Relaxed structures from a DFT study of these cases:
- Cu on In's site with added H near the interface of amorphous HfO2 on amorphous In2O3
- Cu on In's site near the interface of amorphous HfO2 on amorphous In2O3

They can include metastable forms and reference structures, such as a clean host or a free molecule. Learned potentials proposed many of the starting structures, and made any amorphous part.

A periodic cell (CuHf40In51O158, charge +2, net moment 2 μB), relaxed in r2SCAN:
250
Lattice="11 0 0 0 11 0 0 0 26.2338" pbc="T T T"
O 10.886 9.51 0.02
Hf 7.711 8.167 0.242
Hf 5.494 5.545 0.28
O 9.518 7.191 0.301
O 5.839 9.498 0.256
O 10.951 4.582 0.415
O 1.077 0.858 0.547
In 9.83 0.246 0.636
O 3.811 6.508 0.552
O 7.739 0.874 0.737
In 1.744 5.722 0.691
O 2.714 3.705 0.981
O 2.796 9.723 1.121
In 5.745 0.372 1.392
In 0.762 2.905 1.351
In 4.316 8.338 1.431
O 3.801 1.309 1.592
O 6.449 7.259 1.66
O 8.65 9.368 1.704
O 9.908 2.007 1.876
In 10.697 8.39 1.924
In 7.94 2.894 2.013
O 5.576 4.656 2.052
O 1.49 7.348 2.119
In 2.141 0.196 2.454
O 6.122 2.058 2.635
In 4.217 3.112 2.674
O 1.023 4.843 2.86
O 8.258 4.754 2.997
O 0.189 10.267 3.067
O 5.637 10.215 3.249
O 1.374 2.01 3.256
In 6.505 5.959 3.417
O 4.247 7.557 3.419
In 7.474 9.191 3.375
In 10.142 5.402 3.567
In 2.371 6.518 3.796
O 10.01 7.525 3.772
In 10.311 1.48 3.898
O 8.274 2.029 4.088
O 3.532 4.543 4.151
O 7.14 7.575 4.541
O 2.681 10.616 4.501
In 6.362 0.986 4.573
O 4.381 2.015 4.646
In 1.609 3.659 4.599
O 10.463 3.493 4.775
In 4.229 9.093 4.87
In 0.784 9.645 5.019
O 7.868 10.445 4.999
O 2.238 8.12 5.31
O 6.416 4.998 5.379
In 8.29 3.617 5.486
O 1.327 5.644 5.531
O 9.195 5.543 5.615
O 10.713 0.537 5.691
In 8.948 7.575 5.694
In 4.8 3.717 5.814
In 3.244 0.913 6.129
O 6.727 2.374 6.244
O 5.092 10.679 6.202
O 1.903 2.634 6.398
O 10.354 8.969 6.476
O 4.616 7.922 6.675
In 8.982 10.634 6.691
In 10.78 4.991 6.877
In 6.044 6.364 7.046
In 2.652 6.768 6.979
O 4.188 5.217 7.215
O 7.51 8.008 7.206
O 9.695 3.208 7.448
In 0.357 1.712 7.459
O 4.245 2.35 7.508
O 1.921 10.962 7.59
In 5.713 9.402 7.873
In 6.08 1.484 8.011
O 1.529 5.069 8.112
O 9.979 6.473 8.192
O 10.206 0.209 8.348
O 7.463 10.827 8.267
In 2.977 3.688 8.505
O 1.688 7.749 8.534
In 0.448 9.382 8.486
O 7.266 5.352 8.575
O 4.765 0.035 9.1
In 8.227 7.305 9.092
O 5.96 7.845 9.241
O 1.485 2.263 9.316
In 8.777 3.685 9.34
O 6.871 2.642 9.496
In 2.648 0.472 9.562
In 0.577 6.201 9.563
O 9.657 8.925 9.641
In 8.879 0.01 9.975
O 4.064 4.256 10.142
In 6.06 4.538 10.119
O 10.453 4.547 10.204
O 1.386 10.04 10.37
O 9.464 1.946 10.634
In 5.343 0.542 11.082
In 0.393 2.894 11.109
Cu 5.517 7.853 11.074
O 3.626 7.439 11.179
O 7.942 7.45 11.177
O 3.463 1.244 11.365
O 7.809 4.373 11.36
O 0.588 7.106 11.422
O 5.706 6.037 11.625
O 5.87 9.616 11.613
In 9.79 8.282 11.741
In 2.049 8.654 11.747
O 1.774 4.497 11.754
In 3.666 5.409 11.929
O 9.015 10.265 11.951
O 6.971 1.069 12.121
In 8.31 2.656 12.414
In 7.629 6.024 12.681
O 0.9 1.547 12.797
O 10.228 3.674 12.949
In 0.22 5.489 12.889
In 2.929 2.387 13.079
O 4.5 3.725 13.11
O 0.292 9.057 13.213
In 7.238 10.236 13.186
O 9.529 6.836 13.364
In 10.397 10.911 13.417
O 3.168 9.111 13.463
O 6.137 8.457 13.875
O 9.232 1.522 14.008
O 3.773 6.151 14.068
O 7.163 3.258 14.177
O 1.616 3.837 14.317
O 3.671 1.01 14.543
O 6.679 5.851 14.518
Hf 0.094 2.604 14.616
O 8.889 9.394 14.587
Hf 4.255 8.032 14.724
In 2.227 10.472 14.744
Hf 5.447 4.155 14.821
O 0.755 6.356 14.756
O 6.904 0.266 15.071
Hf 10.465 7.959 15.109
O 0.487 0.518 15.201
O 6.319 8.395 15.359
Hf 2.409 5.414 15.523
Hf 7.952 2.096 15.651
O 9.632 3.519 15.693
O 1.218 8.845 15.688
O 3.622 3.803 15.934
O 3.838 9.695 16.064
Hf 4.912 0.609 16.182
O 9.164 6.368 16.186
O 5.899 2.513 16.275
Hf 7.176 6.675 16.384
O 3.358 7.125 16.364
Hf 8.108 9.98 16.457
O 9.183 0.703 16.615
O 0.902 2.468 16.631
O 5.719 5.258 16.695
O 9.871 8.92 16.91
Hf 9.379 4.646 17.321
Hf 0.12 0.813 17.441
O 1.788 5.014 17.394
Hf 2.304 8.541 17.385
O 6.301 10.791 17.439
O 8.028 3.134 17.53
O 7.263 8.347 17.474
O 3.575 1.068 17.577
Hf 2.597 3.083 17.669
Hf 6.258 3.924 18.048
O 1.312 10.287 18.023
O 0.788 7.412 18.104
O 7.658 5.575 18.229
O 4.436 3.311 18.576
O 10.637 4.433 18.789
O 8.546 10.152 18.785
O 1.504 1.642 18.973
O 10.06 1.551 19.033
Hf 10.192 8.601 18.956
Hf 6.555 9.661 19.077
O 3.217 9.025 19.187
Hf 2.926 0.123 19.428
Hf 1.27 5.784 19.361
O 5.836 7.861 19.5
O 2.16 3.857 19.639
O 3.197 6.233 19.615
O 9.014 7.282 19.803
O 4.982 10.749 19.874
Hf 0.242 2.913 20.149
O 6.132 4.471 20.083
Hf 7.142 6.408 20.236
Hf 8.95 0.53 20.417
O 10.537 9.973 20.374
Hf 4.114 3.639 20.541
O 7.225 1.782 20.571
O 0.457 7.495 20.578
Hf 4.04 7.644 20.578
O 3.657 1.672 20.813
O 7.208 10.222 21.018
O 0.32 4.927 21.162
O 1.977 10.701 21.238
O 9.597 2.454 21.333
O 8.468 5.127 21.251
Hf 5.654 0.755 21.533
O 5.481 6.608 21.572
Hf 7.486 3.468 21.816
Hf 9.903 6.539 21.849
Hf 0.879 9.095 21.822
O 1.108 2.459 21.991
O 3.219 4.701 21.976
O 7.827 7.558 21.981
O 5.403 2.831 22.131
O 2.77 8.017 22.095
O 9.288 0.128 22.383
O 10.014 8.521 22.666
O 4.278 10.898 22.719
Hf 2.513 1.063 22.825
Hf 8.04 9.548 22.885
Hf 1.334 4.447 23.011
O 6.502 4.757 23.196
O 0.627 6.457 23.187
Hf 10.252 1.76 23.278
Hf 6.553 6.77 23.42
O 6.79 0.295 23.494
O 8.235 2.753 23.496
Hf 4.466 4.395 23.611
O 6.166 8.805 23.623
O 0.835 0.549 23.786
O 3.026 2.814 23.811
O 9.179 6.272 23.892
O 1.165 9.001 23.882
O 10.773 3.638 23.991
O 4.63 6.405 24.086
Hf 2.642 7.286 24.085
O 2.522 5.218 24.469
Hf 5.046 10.291 24.537
Hf 10.462 7.864 24.721
O 8.569 9.009 24.807
O 3.162 0.436 24.856
O 3.534 8.912 24.947
O 9.386 1.103 25.014
Hf 7.455 1.754 25.093
In 9.399 4.71 25.292
O 4.989 3.888 25.51
O 6.925 6.551 25.464
O 5.506 1.128 25.568
O 1.246 7.297 25.623
Hf 1.794 10.124 25.569
In 3.568 2.255 25.873
O 7.869 3.555 26.154

A periodic cell (CuHf40In51O158, charge +1, net moment 1 μB), relaxed in r2SCAN:
250
Lattice="11 0 0 0 11 0 0 0 26.2338" pbc="T T T"
O 10.873 9.496 0.011
Hf 5.593 5.488 0.346
O 9.523 7.158 0.282
Hf 7.715 8.137 0.256
O 5.822 9.462 0.263
O 10.97 4.549 0.394
O 3.883 6.43 0.52
O 1.05 0.851 0.561
In 1.791 5.667 0.601
In 9.82 0.233 0.666
O 7.731 0.84 0.728
O 2.711 3.667 0.998
O 2.781 9.706 1.111
In 5.743 0.331 1.408
In 0.736 2.898 1.408
In 4.278 8.287 1.375
O 3.796 1.281 1.608
O 6.487 7.175 1.631
O 8.666 9.341 1.699
O 9.864 1.989 1.936
In 10.748 8.337 1.906
In 7.912 2.949 2.049
O 5.616 4.613 2.127
O 1.551 7.268 2.053
In 2.123 0.183 2.454
O 6.129 2.014 2.628
In 4.225 3.084 2.689
O 1.002 4.773 2.857
O 8.269 4.858 2.882
O 0.235 10.181 3.03
O 1.33 1.967 3.289
O 5.671 10.203 3.28
O 4.298 7.524 3.368
In 7.549 9.247 3.416
In 6.516 6.001 3.469
In 10.139 5.363 3.567
In 2.4 6.482 3.761
O 10.081 7.486 3.76
In 10.228 1.511 3.98
O 8.225 2.206 4.135
O 3.529 4.538 4.144
O 2.723 10.62 4.496
In 6.376 1.022 4.6
In 1.619 3.631 4.602
O 7.215 7.618 4.557
O 4.385 2.038 4.655
In 4.277 9.091 4.814
O 10.486 3.496 4.858
O 8.007 10.61 4.91
In 0.83 9.652 4.999
O 2.289 8.101 5.235
O 6.399 5.071 5.451
O 1.331 5.642 5.506
O 9.191 5.529 5.6
O 10.694 0.489 5.69
In 8.252 3.648 5.653
In 9.052 7.553 5.692
In 4.795 3.741 5.83
In 3.266 0.907 6.141
O 5.147 10.708 6.184
O 6.668 2.416 6.288
O 1.89 2.611 6.405
O 10.519 8.917 6.463
O 4.647 7.946 6.601
In 10.796 4.942 6.843
In 8.927 10.421 6.756
In 2.625 6.781 6.929
O 4.122 5.221 7.217
In 5.943 6.371 7.198
O 7.834 8.464 7.155
In 0.326 1.664 7.427
O 4.222 2.359 7.522
O 9.663 3.199 7.47
O 1.935 10.95 7.582
In 5.763 9.423 7.847
In 6.059 1.513 8.059
O 1.497 5.059 8.1
O 9.959 6.457 8.133
O 10.193 0.166 8.333
O 7.444 10.906 8.343
In 2.938 3.682 8.517
O 7.319 5.317 8.539
O 1.716 7.738 8.523
In 0.489 9.386 8.473
In 8.237 7.372 9.025
O 6.051 7.707 8.984
O 4.75 0.02 9.089
O 1.455 2.238 9.302
In 8.789 3.71 9.372
O 6.864 2.663 9.537
In 0.54 6.231 9.518
In 2.652 0.468 9.56
O 9.714 8.911 9.649
In 8.887 0.012 9.979
O 4.068 4.283 10.109
In 6.077 4.559 10.121
O 10.491 4.555 10.224
O 1.405 10.025 10.37
O 9.466 1.948 10.638
In 5.34 0.534 11.08
In 0.389 2.863 11.106
O 7.958 7.437 11.132
Cu 5.54 7.826 11.139
O 3.602 7.41 11.253
O 3.464 1.264 11.351
O 7.849 4.381 11.358
O 0.58 7.057 11.418
O 5.721 5.996 11.633
O 5.925 9.633 11.568
In 9.787 8.267 11.731
In 2.043 8.621 11.747
O 1.829 4.356 11.837
In 3.675 5.408 11.916
O 9.013 10.265 11.947
O 6.946 1.098 12.149
In 8.297 2.662 12.42
In 7.626 6.04 12.665
O 0.888 1.524 12.816
In 0.223 5.463 12.872
In 2.902 2.432 13.044
O 10.229 3.659 12.957
O 4.508 3.721 13.109
O 0.278 9.047 13.204
In 7.219 10.241 13.164
O 9.525 6.832 13.367
In 10.38 10.904 13.422
O 3.154 9.121 13.473
O 6.13 8.456 13.882
O 9.214 1.52 14.015
O 3.826 6.114 14.114
O 7.155 3.281 14.187
O 1.587 3.843 14.372
O 3.648 1.043 14.54
O 6.704 5.864 14.525
Hf 0.08 2.595 14.626
O 8.879 9.399 14.582
O 0.776 6.381 14.72
Hf 4.249 8.033 14.709
In 2.218 10.496 14.727
Hf 5.431 4.19 14.809
O 6.883 0.272 15.068
Hf 10.46 7.959 15.092
O 0.466 0.514 15.217
O 6.31 8.409 15.369
Hf 2.404 5.421 15.529
Hf 7.929 2.104 15.648
O 9.618 3.517 15.701
O 1.201 8.866 15.68
O 3.617 3.814 15.953
O 3.826 9.711 16.057
Hf 4.894 0.621 16.167
O 9.17 6.371 16.195
O 5.881 2.526 16.276
Hf 7.176 6.685 16.379
O 3.339 7.144 16.363
Hf 8.093 9.986 16.444
O 9.161 0.71 16.621
O 0.883 2.464 16.651
O 5.706 5.284 16.699
O 9.862 8.933 16.905
Hf 9.368 4.646 17.322
Hf 0.095 0.812 17.446
O 1.77 5.019 17.397
Hf 2.288 8.562 17.365
O 6.284 10.8 17.437
O 8.008 3.141 17.532
O 7.269 8.358 17.477
O 3.56 1.071 17.578
Hf 2.584 3.086 17.668
Hf 6.236 3.933 18.036
O 1.284 10.29 18.041
O 0.78 7.42 18.096
O 7.649 5.58 18.228
O 4.422 3.311 18.583
O 10.624 4.436 18.794
O 8.539 10.164 18.793
Hf 10.183 8.61 18.946
O 1.491 1.645 18.985
O 10.043 1.56 19.042
Hf 6.551 9.674 19.071
O 3.211 9.038 19.17
Hf 2.915 0.133 19.426
Hf 1.258 5.79 19.353
O 5.832 7.872 19.482
O 2.149 3.863 19.642
O 3.187 6.234 19.612
O 9.007 7.289 19.804
O 4.972 10.752 19.883
O 6.124 4.469 20.078
Hf 0.231 2.917 20.153
Hf 7.136 6.409 20.223
Hf 8.941 0.534 20.43
O 10.525 9.978 20.375
Hf 4.106 3.647 20.547
O 7.217 1.786 20.589
O 0.448 7.498 20.566
Hf 4.033 7.657 20.55
O 3.651 1.679 20.816
O 7.199 10.228 21.025
O 0.306 4.928 21.164
O 8.457 5.129 21.248
O 1.966 10.712 21.24
O 9.59 2.455 21.346
Hf 5.643 0.76 21.538
O 5.473 6.61 21.532
Hf 7.473 3.474 21.828
Hf 9.896 6.538 21.844
Hf 0.869 9.099 21.808
O 1.102 2.466 21.996
O 3.204 4.698 21.989
O 7.814 7.554 21.987
O 5.391 2.835 22.139
O 2.766 8.045 22.065
O 9.28 0.128 22.398
O 10.006 8.519 22.659
O 4.269 10.908 22.731
Hf 2.5 1.068 22.83
Hf 8.032 9.546 22.891
Hf 1.324 4.446 23.011
O 6.481 4.769 23.194
O 0.66 6.473 23.157
Hf 10.238 1.767 23.294
Hf 6.495 6.788 23.397
O 6.784 0.297 23.515
O 8.216 2.755 23.51
Hf 4.453 4.393 23.63
O 6.142 8.819 23.605
O 0.824 0.562 23.797
O 3.018 2.812 23.824
O 9.227 6.261 23.887
O 1.157 9.015 23.866
O 10.755 3.651 23.983
O 4.571 6.425 23.988
Hf 2.623 7.291 24.046
O 2.498 5.213 24.499
Hf 5.032 10.291 24.545
Hf 10.459 7.864 24.711
O 8.554 8.99 24.804
O 3.149 0.431 24.864
O 3.52 8.902 24.941
O 9.387 1.126 25.041
Hf 7.444 1.749 25.113
In 9.393 4.72 25.313
O 6.909 6.55 25.423
O 4.991 3.883 25.521
O 5.493 1.115 25.588
O 1.248 7.302 25.608
Hf 1.776 10.118 25.569
In 3.564 2.241 25.888
O 7.829 3.581 26.173

A periodic cell (CuHf40In51O158, charge +2), relaxed in r2SCAN:
250
Lattice="11 0 0 0 11 0 0 0 26.2338" pbc="T T T"
O 10.903 9.511 0.025
Hf 5.393 5.508 0.175
O 5.852 9.509 0.249
O 9.529 7.213 0.303
Hf 7.741 8.22 0.263
O 10.967 4.58 0.392
O 1.115 0.854 0.539
In 9.828 0.242 0.614
O 3.794 6.551 0.618
O 7.74 0.892 0.727
In 1.718 5.753 0.748
O 2.737 3.718 0.971
O 2.821 9.703 1.139
In 0.784 2.906 1.341
In 5.764 0.379 1.395
In 4.388 8.368 1.488
O 3.818 1.311 1.591
O 8.678 9.435 1.721
O 9.937 1.993 1.849
O 6.575 7.497 1.876
In 7.969 2.875 1.976
O 5.586 4.715 1.98
In 10.668 8.436 1.961
O 1.418 7.351 2.19
In 2.17 0.194 2.458
O 6.136 2.089 2.622
In 4.245 3.133 2.65
O 1.026 4.828 2.84
O 8.321 4.756 2.877
O 0.225 10.276 3.109
O 1.389 2.003 3.251
O 5.661 10.213 3.253
In 6.607 5.914 3.361
In 7.442 9.045 3.383
O 4.226 7.597 3.462
In 10.156 5.406 3.558
O 9.846 7.525 3.735
In 2.394 6.536 3.821
In 10.329 1.446 3.872
O 8.299 2.004 4.056
O 3.539 4.539 4.126
In 6.4 0.948 4.545
O 2.712 10.622 4.513
O 4.399 1.998 4.627
In 1.62 3.654 4.585
O 7.054 7.473 4.698
O 10.475 3.477 4.764
In 4.253 9.105 4.93
O 7.898 10.37 4.973
In 0.835 9.69 5.072
O 6.468 4.874 5.271
O 2.266 8.13 5.374
In 8.334 3.553 5.508
O 1.325 5.647 5.506
O 9.193 5.528 5.595
O 10.705 0.545 5.696
In 8.988 7.571 5.732
In 4.815 3.695 5.784
In 3.271 0.923 6.13
O 6.767 2.302 6.221
O 5.118 10.681 6.236
O 1.907 2.642 6.404
O 10.399 8.967 6.484
In 8.979 10.608 6.691
In 6.144 6.401 6.769
O 4.663 7.944 6.763
In 10.789 4.986 6.858
In 2.687 6.756 7.003
O 4.246 5.243 7.126
O 7.536 8.08 7.232
In 0.347 1.701 7.448
O 9.691 3.209 7.439
O 4.26 2.364 7.493
O 1.926 10.95 7.569
In 5.763 9.399 7.943
In 6.084 1.456 7.981
O 1.537 5.088 8.092
O 10.018 6.514 8.13
O 7.485 10.838 8.283
O 10.216 0.194 8.35
O 7.258 5.416 8.416
In 2.948 3.669 8.46
In 0.476 9.36 8.493
O 1.766 7.743 8.594
O 4.76 0.059 9.1
In 8.247 7.304 9.075
O 1.463 2.259 9.298
In 8.767 3.658 9.343
O 6.841 2.698 9.413
In 2.642 0.475 9.543
O 6.172 8.071 9.506
In 0.562 6.212 9.555
O 9.711 8.926 9.653
In 6.034 4.619 9.921
O 4.026 4.378 10.05
In 8.891 10.975 9.989
O 10.456 4.538 10.167
O 1.446 10.005 10.372
O 9.446 1.934 10.63
In 5.294 0.612 11.082
In 0.373 2.886 11.11
O 8.238 7.192 11.119
Cu 5.359 7.921 11.131
O 3.417 1.312 11.326
O 7.707 4.328 11.308
O 5.69 6.12 11.397
O 0.698 7.081 11.438
O 5.667 9.655 11.646
O 1.809 4.428 11.788
In 9.857 8.246 11.752
In 2.018 8.726 11.871
O 6.996 1.001 12.042
In 3.727 5.313 11.961
O 8.973 10.201 11.967
O 3.768 7.509 12.135
In 8.262 2.647 12.401
In 7.663 5.975 12.642
O 0.853 1.547 12.812
O 10.192 3.689 12.923
In 0.254 5.476 12.917
O 4.541 3.621 13.033
In 2.875 2.393 13.082
O 0.249 9.055 13.219
In 7.185 10.2 13.184
O 9.569 6.815 13.418
In 10.346 10.899 13.444
O 3.071 9.384 13.533
O 6.132 8.353 13.774
O 9.195 1.529 14.001
O 7.113 3.212 14.144
O 3.95 5.896 14.162
O 1.56 3.857 14.334
Hf 4.17 7.961 14.419
O 6.753 5.787 14.472
O 3.663 1.11 14.592
Hf 0.036 2.622 14.621
O 8.845 9.373 14.616
O 0.833 6.407 14.734
Hf 5.397 4.158 14.79
In 2.207 10.597 14.915
O 6.869 0.248 15.062
Hf 10.45 7.944 15.125
O 0.41 0.551 15.226
O 6.134 8.309 15.258
Hf 2.425 5.396 15.549
Hf 7.913 2.121 15.655
O 9.58 3.556 15.682
O 1.164 8.886 15.703
O 3.595 3.751 15.937
O 3.829 9.752 16.102
Hf 4.904 0.597 16.19
O 9.155 6.401 16.201
O 3.31 7.192 16.179
O 5.895 2.54 16.284
Hf 7.135 6.694 16.324
Hf 8.114 10.012 16.478
O 9.156 0.741 16.624
O 0.863 2.489 16.644
O 5.688 5.285 16.652
O 9.857 8.939 16.936
Hf 9.347 4.678 17.33
Hf 2.335 8.557 17.327
O 1.829 5.033 17.419
O 7.195 8.377 17.406
Hf 0.096 0.827 17.456
O 8.011 3.16 17.542
O 6.325 10.849 17.463
O 3.575 1.095 17.602
Hf 2.585 3.062 17.672
Hf 6.233 3.958 18.019
O 1.354 10.319 17.976
O 0.811 7.426 18.113
O 7.618 5.609 18.206
O 4.419 3.35 18.565
O 10.632 4.458 18.78
O 8.531 10.138 18.792
O 1.476 1.635 18.982
O 10.031 1.564 19.035
Hf 10.199 8.586 18.957
Hf 6.538 9.655 19.062
O 3.2 8.999 19.184
Hf 2.911 0.105 19.41
Hf 1.28 5.793 19.364
O 5.832 7.846 19.503
O 2.143 3.847 19.642
O 3.218 6.207 19.645
O 9.006 7.274 19.799
O 4.963 10.725 19.869
Hf 0.223 2.924 20.144
O 6.125 4.479 20.08
Hf 7.128 6.406 20.247
Hf 8.93 0.524 20.406
O 10.547 9.972 20.358
Hf 4.098 3.641 20.524
O 7.211 1.769 20.565
O 0.452 7.488 20.598
Hf 4.042 7.64 20.592
O 3.655 1.667 20.796
O 7.189 10.207 21.012
O 0.317 4.932 21.168
O 1.982 10.685 21.233
O 9.578 2.46 21.326
O 8.465 5.123 21.252
Hf 5.635 0.747 21.516
O 5.484 6.622 21.625
Hf 7.483 3.458 21.798
Hf 0.875 9.095 21.828
Hf 9.889 6.54 21.851
O 1.091 2.455 21.983
O 3.205 4.695 21.969
O 7.831 7.554 21.984
O 5.391 2.835 22.122
O 2.758 7.983 22.113
O 9.276 0.12 22.364
O 10.012 8.523 22.674
O 4.274 10.883 22.711
Hf 2.501 1.05 22.813
Hf 8.032 9.544 22.879
Hf 1.317 4.438 23.013
O 6.516 4.742 23.209
O 0.551 6.427 23.242
Hf 10.241 1.75 23.26
O 6.78 0.277 23.482
O 8.219 2.725 23.472
Hf 6.618 6.742 23.47
Hf 4.464 4.372 23.57
O 6.183 8.774 23.649
O 0.82 0.528 23.752
O 3.007 2.802 23.803
O 9.075 6.287 23.907
O 1.174 8.98 23.89
O 10.751 3.628 23.984
Hf 2.656 7.278 24.105
O 4.681 6.349 24.189
O 2.531 5.218 24.443
Hf 5.054 10.28 24.527
Hf 10.464 7.866 24.731
O 3.153 0.411 24.841
O 8.586 9.037 24.815
O 3.555 8.893 24.948
O 9.378 1.091 24.996
Hf 7.444 1.747 25.073
In 9.399 4.71 25.288
O 4.973 3.824 25.466
O 5.5 1.109 25.558
O 6.888 6.585 25.581
O 1.267 7.308 25.642
Hf 1.817 10.089 25.592
In 3.541 2.222 25.864
O 7.874 3.54 26.119

A periodic cell (CuHf40In51O158, charge +3, net moment 1 μB), relaxed in r2SCAN:
250
Lattice="11 0 0 0 11 0 0 0 26.2338" pbc="T T T"
O 10.865 9.504 0.013
Hf 7.704 8.153 0.221
Hf 5.553 5.495 0.271
O 9.508 7.186 0.293
O 5.818 9.492 0.276
O 10.929 4.553 0.391
In 1.761 5.656 0.542
O 3.844 6.436 0.505
In 9.805 0.242 0.645
O 1.039 0.836 0.581
O 7.705 0.89 0.745
O 2.675 3.665 0.99
O 2.742 9.67 1.149
In 4.279 8.286 1.337
In 5.704 0.356 1.398
In 0.71 2.893 1.403
O 3.755 1.272 1.598
O 6.452 7.199 1.604
O 8.638 9.377 1.686
O 9.873 1.977 1.939
In 10.707 8.341 1.882
In 7.898 2.858 2.005
O 5.558 4.622 2.057
O 1.46 7.203 2.058
In 2.097 0.159 2.471
O 6.074 2.033 2.654
In 4.182 3.086 2.659
O 0.922 4.703 2.874
O 8.166 4.68 3.145
O 0.176 10.186 3.093
O 1.304 1.928 3.321
O 5.608 10.213 3.307
In 6.321 6.037 3.412
O 4.274 7.483 3.362
In 7.493 9.253 3.368
In 10.103 5.383 3.563
In 2.36 6.431 3.729
O 9.995 7.495 3.735
In 10.249 1.431 3.986
O 8.213 1.96 4.088
O 3.473 4.522 4.122
O 7.1 7.62 4.492
O 2.659 10.565 4.548
In 6.308 0.975 4.598
In 1.565 3.591 4.604
O 4.302 2.014 4.651
In 4.222 9.062 4.807
O 10.385 3.44 4.89
In 0.742 9.553 5.03
O 7.842 10.424 5.063
O 2.231 8.043 5.219
In 8.117 3.717 5.265
O 6.298 5.081 5.364
O 1.266 5.591 5.491
O 9.169 5.535 5.628
In 8.888 7.553 5.615
O 10.661 0.441 5.779
In 4.735 3.723 5.806
In 3.162 0.914 6.136
O 6.65 2.47 6.223
O 5.094 10.782 6.279
O 1.793 2.605 6.441
O 10.336 8.85 6.518
O 4.598 7.967 6.629
In 10.753 4.778 6.796
In 8.948 10.504 6.776
In 2.561 6.718 6.903
In 5.955 6.371 7.092
O 4.093 5.229 7.178
O 7.535 7.979 7.208
O 4.158 2.362 7.507
In 0.295 1.599 7.565
O 9.775 3.091 7.678
O 1.874 10.957 7.662
In 5.977 1.417 7.893
In 5.633 9.4 7.885
O 1.412 5.081 8.126
O 7.408 10.817 8.306
O 9.72 5.908 8.359
O 1.686 7.754 8.449
O 10.106 0.042 8.528
In 2.88 3.708 8.481
O 7.13 5.253 8.572
In 0.491 9.405 8.553
In 8.165 7.233 9.082
O 5.936 7.773 9.157
O 4.729 10.965 9.154
O 1.482 2.228 9.359
In 9.036 4.079 9.393
In 0.478 6.364 9.518
In 2.676 0.455 9.633
O 10.005 8.241 9.644
O 6.466 2.32 9.7
In 8.633 0.347 10.056
O 4 4.351 10.074
In 6.009 4.362 10.08
O 1.427 10.009 10.439
O 9.488 2.165 10.586
O 10.63 4.766 10.618
In 5.414 0.92 10.974
In 0.47 2.885 11.132
Cu 5.649 7.71 11.077
O 7.832 4.345 11.236
O 3.801 7.41 11.167
O 7.69 7.627 11.174
O 3.496 1.269 11.417
O 0.908 7.038 11.486
O 5.457 9.532 11.464
O 5.772 5.963 11.578
In 9.933 8.242 11.719
In 2.209 8.646 11.772
O 9.211 10.227 11.788
O 7.23 0.847 11.853
In 3.687 5.395 11.926
O 1.955 4.219 11.955
In 8.39 2.68 12.425
In 7.705 5.994 12.599
O 0.941 1.545 12.78
In 0.284 5.424 12.813
O 5.822 9.206 12.794
O 10.239 3.631 13.019
O 4.622 3.71 13.01
In 2.942 2.476 13.115
O 9.569 6.786 13.178
O 0.289 9.01 13.245
In 7.562 10.337 13.313
In 10.611 10.946 13.258
O 3.183 9.188 13.477
O 9.229 1.382 13.948
O 3.849 6.132 14.039
O 7.128 3.062 14.076
O 1.589 3.808 14.425
O 6.857 5.663 14.421
O 3.713 1.083 14.566
O 8.888 9.31 14.63
Hf 0.083 2.578 14.663
O 0.78 6.361 14.688
Hf 4.297 8.053 14.741
Hf 5.49 4.133 14.769
In 2.297 10.519 14.798
O 6.943 0.261 15.108
Hf 10.539 7.98 15.115
O 6.189 8.155 15.107
O 0.521 0.512 15.185
Hf 2.439 5.431 15.499
Hf 7.968 2.109 15.676
O 9.59 3.525 15.665
O 1.272 8.854 15.691
O 3.659 3.821 15.889
O 9.192 6.446 16.125
O 3.885 9.731 16.093
Hf 4.942 0.627 16.2
Hf 7.148 6.776 16.237
O 5.934 2.551 16.263
O 3.373 7.149 16.33
Hf 8.174 10.011 16.51
O 9.221 0.758 16.619
O 5.745 5.321 16.594
O 0.872 2.466 16.663
O 9.964 9.014 16.925
Hf 9.359 4.721 17.282
O 1.816 5.03 17.365
O 7.32 8.394 17.44
Hf 2.335 8.542 17.397
Hf 0.136 0.802 17.471
O 8.025 3.189 17.526
O 6.351 10.851 17.462
O 3.602 1.109 17.58
Hf 2.602 3.097 17.649
Hf 6.254 4.007 17.993
O 1.382 10.304 18.018
O 0.8 7.423 18.085
O 7.653 5.637 18.185
O 4.432 3.39 18.539
O 10.626 4.466 18.745
O 8.571 10.175 18.793
O 10.067 1.558 19.044
O 1.512 1.653 18.974
Hf 10.212 8.615 18.961
Hf 6.573 9.676 19.071
O 3.242 9.035 19.191
Hf 1.268 5.793 19.337
Hf 2.941 0.14 19.422
O 5.847 7.875 19.469
O 2.152 3.871 19.616
O 3.2 6.24 19.594
O 9.033 7.291 19.802
O 4.994 10.761 19.866
O 6.152 4.486 20.048
Hf 0.233 2.936 20.132
Hf 7.159 6.418 20.188
Hf 8.949 0.552 20.429
O 10.56 9.992 20.368
Hf 4.119 3.673 20.513
O 7.23 1.794 20.589
O 0.471 7.511 20.557
Hf 4.052 7.648 20.556
O 3.678 1.701 20.783
O 7.212 10.238 21.014
O 0.311 4.94 21.139
O 8.464 5.149 21.246
O 1.991 10.719 21.233
O 9.592 2.477 21.338
Hf 5.645 0.782 21.516
O 5.493 6.598 21.526
Hf 7.487 3.49 21.812
Hf 9.905 6.556 21.83
Hf 0.891 9.107 21.806
O 1.105 2.472 21.971
O 3.21 4.71 21.968
O 7.825 7.58 21.972
O 5.399 2.864 22.115
O 2.788 8.044 22.074
O 9.286 0.139 22.39
O 10.019 8.534 22.653
O 4.276 10.934 22.724
Hf 2.493 1.075 22.819
Hf 8.037 9.556 22.878
Hf 1.33 4.456 22.988
O 0.659 6.481 23.149
O 6.498 4.768 23.203
Hf 10.24 1.776 23.283
Hf 6.519 6.788 23.375
O 6.789 0.313 23.51
O 8.225 2.783 23.512
Hf 4.465 4.389 23.594
O 6.152 8.822 23.614
O 0.819 0.575 23.79
O 3.017 2.818 23.804
O 9.22 6.277 23.881
O 1.171 9.025 23.865
O 10.769 3.656 23.969
O 4.594 6.412 24.009
Hf 2.639 7.297 24.047
O 2.492 5.221 24.489
Hf 5.031 10.304 24.526
Hf 10.458 7.872 24.697
O 8.565 9.011 24.797
O 3.136 0.425 24.863
O 9.368 1.133 25.033
O 3.532 8.901 24.969
Hf 7.429 1.759 25.085
In 9.377 4.697 25.266
O 6.916 6.559 25.412
O 4.97 3.867 25.495
O 5.48 1.123 25.577
O 1.244 7.324 25.601
Hf 1.776 10.11 25.576
In 3.537 2.244 25.866
O 7.816 3.594 26.176
